rhombohedral LaNiO$_3$ by r²SCAN -> lattice parameter a 5.430 Å, c-axis lattice parameter 13.07 Å, ρ$_{calc}$ 7.331 g cm⁻³, mean nearest-neighbor separation 2.033 Å; vs experiment: a = 5.452, c = 13.157 Å (rhombohedral perovskite), density = 7.219 g/cm³ (rhombohedral)
monoclinic Sc$_4$InGaN$_6$ in C2/m by LDA -> effective mass of electrons 0.47 m0
Mn2AgF6 in P321 by r²SCAN -> maximum atom-resolved spin moment 4.480 μB
A15 V$_3$Pt in Pm$\bar{3}$n by RPBE -> D(E) averaged from about 0.2 eV below to about 0.2 eV above E$_F$ 1.390 states/eV per atom